compound & symmetry & system & method & remark & result \\
\hline
La2BiO2 & I4/mmm & V substituting for La, 1 in 10 & r²SCAN & - & lattice parameter a 4.021 Å; lattice parameter c 14.21 Å; average distance from the dopant site to its 4 nearest neighbors 1.974 Å; atomic volume change ΔΩ/Ω0 -2.886 % \\
Ta2Se & P4/nmm & - & rev-vdW-DF2 & - & mean density of states in a window of roughly ±0.4 eV centred on EF 0.592 states/eV per atom \\
wolframite-type ScNbO4 & P2/c & Li substituting for Sc, 1 in 8 & HSE & - & ΔE_sub 9.60 eV \\
monoclinic MgCd4Se5 & Cm & (010) surface plane, 4.3 Å film & r²SCAN & - & surface formation energy 0.34 J/m² \\
orthorhombic CdHgTe2 & Pnma & (001) surface plane, 6.0 Å film & HSE & - & IP 4.99 eV \\
Mo & - & (001) thin film, about 8 Å thick & vdW-DF3-opt2 & - & WF 4.47 eV \\
tetragonal PdAgSn4 & P4/mmm & In incorporated on the Sn sublattice, 1 in 16 & r²SCAN & - & mean density of states in a window of roughly ±0.4 eV centred on EF 0.411 states/eV per atom \\
monoclinic ScBiS3 & P2_1/m & (100) surface plane, 18.3 Å film & HISS+SOC & - & EA 6.37 eV \\
TiNi2Sn & Fm-3m & Ta substituting for Ti, 1 in 8 & r²SCAN+SOC & - & mean density of states in a window of roughly ±0.4 eV centred on EF 0.578 states/eV per atom \\
trigonal Y2CI2 & P-3m1 & - & r²SCAN+D3(BJ) & - & hole effective mass (harmonic mean over directions) 0.500 m₀ \\
triclinic BaCrP2O7 & P-1 & neutral O monovacancy (site 6 of 7), 44-atom cell, from the pure elements & AM05 & doubtful: it includes the strain energy of another functional's geometry & defect formation enthalpy ΔHf 4.45 eV \\
tetragonal W2Ir9Pt & P4/mmm & - & r²SCAN & - & lattice parameter a 3.874 Å; lattice parameter c 11.60 Å \\